At the HSE06 on r2SCAN geometries level, an O atom (bonded to 2 In and 1 Ga; 3.14 Å from the defect) at interstitial H (charge -1; as a hydroxyl; nearest metals Ga at 2.6 Å, In at 2.7 Å, In at 2.8 Å, In at 3.0 Å and In at 3.4 Å) in In-Ga-Zn oxide (amorphous, 3:2:1 metal atomic ratio) (remark: such values missed their lab check; a learned potential made the glass; it may ionize in a larger cell; metals trap two of the electrons, and in HSE06 such forms are almost never as stable as charge +1) shows a ¹⁷O C_Q of 6.36 MHz. At the LAK on r2SCAN geometries level, an O atom (bonded to 4 In; 2.82 Å from the defect) at an O vacancy (charge 0; the missing O was bonded to 2 In and 1 Ga; nearest metals In at 1.6 Å, Ga at 1.6 Å, In at 2.3 Å, In at 3.2 Å and Ga at 3.5 Å) in amorphous In-Ga-O with In:Ga = 3:1 (remark: such values missed their lab check; a learned potential made the glass) shows a ¹⁷O C_Q of -1.18 MHz. According to HSE06 on r2SCAN geometries, an O atom (of a hydroxyl; neighbours Zn at 2.03 Å (which has 4 O), In at 2.17 Å (6 O), In at 2.40 Å (6 O); H at 1.000 Å; 1.0 Å from the defect) at two interstitial H from a split H2 (charge 0; as one H on metal and a hydroxyl; the metals nearest to either H are Zn at 1.6 Å, Zn at 2.4 Å, In at 2.5 Å, Zn at 2.6 Å and In at 2.7 Å) in amorphous In-Zn-O with In:Zn = 2:1 (remark: such values missed their lab check; a learned potential made the glass) has a ¹⁷O C_Q of -4.04 MHz and an EFG tensor asymmetry of 0.73. According to r²SCAN, an O atom (bonded to 1 In and 2 Ga; 2.58 Å from the defect) at an O vacancy (charge +2; the missing O was bonded to 3 Ga; nearest metals Ga at 2.2 Å, Ga at 2.2 Å, Ga at 2.8 Å, Ga at 2.9 Å and Ga at 3.5 Å) in amorphous In-Ga oxide (In:Ga = 1:1) (remark: such values missed their lab check; a learned potential made the glass) has a ¹⁷O C_Q of 5.53 MHz and an EFG tensor asymmetry of 0.73. According to HSE06 on r2SCAN geometries, an O atom (bonded to 1 Ga and 3 Zn; 2.97 Å from the defect) at an O vacancy holding two H (charge +2; as one H on metal and a hydroxyl; the missing O was bonded to 2 Ga and 1 Zn; nearest metals Ga at 1.8 Å, Zn at 2.2 Å, Ga at 2.9 Å, Zn at 3.1 Å and Ga at 3.2 Å) in amorphous Ga-Zn-O with Ga:Zn = 1:1 (remark: such values missed their lab check; a learned potential made the glass; the sign means little, as η is near 1) has a ¹⁷O C_Q of 2.84 MHz. According to LAK on r2SCAN geometries, an O atom (bonded to 2 In and 1 Ga; 3.01 Å from the defect) at an O vacancy holding one H (charge +1; as H on metal; the missing O was bonded to 2 In and 2 Zn; nearest metals Zn at 1.9 Å, Zn at 1.9 Å, In at 2.1 Å, In at 2.5 Å and Zn at 3.7 Å) in In-Ga-Zn oxide (amorphous, 3:1:1 metal atomic ratio) (remark: such values missed their lab check; a learned potential made the glass) has a ¹⁷O C_Q of 4.51 MHz. At the HSE06 on r2SCAN geometries level, an O atom (bonded to 2 In and 2 Zn at 2.07 to 2.17 Å) in amorphous In-Zn-O with In:Zn = 1:2 (defect-free quenched configuration #7) (remark: such values missed their lab check; a learned potential made the glass) shows a ¹⁷O C_Q of 2.60 MHz. At the LAK on r2SCAN geometries level, an O atom (bonded to 3 In and 1 Ga; to 2 In and 1 Ga without the defect; 3.34 Å from the defect) at interstitial H (charge -1; as a hydroxyl; nearest metals Ga at 2.3 Å, In at 2.8 Å, In at 2.8 Å, In at 2.9 Å and Ga at 2.9 Å) in In-Ga-Zn oxide (amorphous, 2:3:1 metal atomic ratio) (remark: such values missed their lab check; a learned potential made the glass; metals trap two of the electrons, and in HSE06 such forms are almost never as stable as charge +1; includes a lasting rearrangement of the glass) shows a ¹⁷O C_Q of 1.98 MHz. According to r²SCAN, an O atom (bonded to 2 Ga and 1 Zn; 2.79 Å from the defect) at an O vacancy holding one H (charge -1; as H on metal; the missing O was bonded to 2 Ga and 2 Zn; nearest metals Ga at 1.6 Å, Ga at 2.1 Å, Zn at 2.4 Å, Zn at 3.3 Å and Zn at 3.4 Å) in amorphous Ga-Zn oxide (Ga:Zn = 2:1) (remark: such values missed their lab check; a learned potential made the glass; metals trap two of the electrons; includes a lasting rearrangement of the glass) has a ¹⁷O C_Q of 4.93 MHz and an EFG tensor asymmetry of 0.87. According to HSE06 on r2SCAN geometries, an O atom (of a hydroxyl; neighbours Ga at 1.90 Å (which has 5 O), Ga at 2.10 Å (6 O); H at 0.973 Å; 0.97 Å from the defect) at interstitial H (charge +1; as a hydroxyl; nearest metals Ga at 2.3 Å, Ga at 2.6 Å, Ga at 2.7 Å, Ga at 2.7 Å and Ga at 2.9 Å) in amorphous form of Ga₂O₃ (remark: such values missed their lab check; a learned potential made the glass) has a ¹⁷O C_Q of -6.10 MHz and an EFG tensor asymmetry of 0.77. According to r²SCAN, an O atom (bonded to 3 Ga at 1.84 to 1.88 Å) in amorphous Ga-Zn oxide (Ga:Zn = 5:1) (defect-free, quenched sample 7) (remark: such values missed their lab check; a learned potential made the glass) has a ¹⁷O C_Q of 5.43 MHz and an EFG tensor asymmetry of 0.22. At the HSE06 on r2SCAN geometries level, an O atom (bonded to 1 In, 1 Ga and 1 Zn at 1.78 to 2.09 Å) in In-Ga-Zn oxide (amorphous, 1:4:1 metal atomic ratio) (defect-free quenched configuration #5) (remark: such values missed their lab check; a learned potential made the glass) shows a ¹⁷O C_Q of -4.70 MHz. At the LAK on r2SCAN geometries level, an O atom (bonded to 1 In and 3 Zn; 3.12 Å from the defect) at an O vacancy with one H 4.2 Å away (charge -1; as H on metal; the missing O was bonded to 1 Ga and 3 Zn; the metals nearest to the vacant site are Zn at 1.4 Å, Zn at 1.4 Å, Zn at 1.6 Å, Zn at 3.4 Å and Zn at 3.4 Å) in In-Ga-Zn oxide (amorphous, 1:3:6 metal atomic ratio) (remark: such values missed their lab check; a learned potential made the glass; metals trap two of the electrons, and in HSE06 such forms are almost never as stable as charge +1) shows a ¹⁷O C_Q of 2.11 MHz. At the LAK on r2SCAN geometries level, an O atom (bonded to 4 In; 2.49 Å from the defect) at an O vacancy holding two H (charge 0; as two H on metals; the missing O was bonded to 4 In; nearest metals In at 2.0 Å, In at 2.2 Å, In at 2.3 Å, In at 2.4 Å and In at 3.3 Å) in amorphous In2O3 (remark: such values missed their lab check; a learned potential made the glass) shows a ¹⁷O C_Q of 1.63 MHz. At the r²SCAN level, an O atom (bonded to 2 In and 2 Zn at 1.90 to 2.39 Å) in In-Ga-Zn oxide (amorphous, 1:1:2 metal atomic ratio) (defect-free quenched configuration #8) (remark: such values missed their lab check; a learned potential made the glass) shows a ¹⁷O C_Q of 2.14 MHz and an EFG tensor asymmetry of 0.37. According to LAK on r2SCAN geometries, an O atom (bonded to 1 In, 1 Ga and 1 Zn; to 1 In, 1 Ga and 2 Zn without the defect; 2.33 Å from the defect) at an O vacancy with one H 2.3 Å away (charge -1; as H on metal; the missing O was bonded to 3 In and 1 Ga; the metals nearest to the vacant site are In at 1.9 Å, In at 1.9 Å, Ga at 2.1 Å, In at 2.6 Å and Ga at 3.6 Å) in amorphous form of InGaZnO₄ (remark: such values missed their lab check; a learned potential made the glass; it may ionize in a larger cell; metals trap two of the electrons, and in HSE06 such forms are almost never as stable as charge +1) has a ¹⁷O C_Q of 4.07 MHz.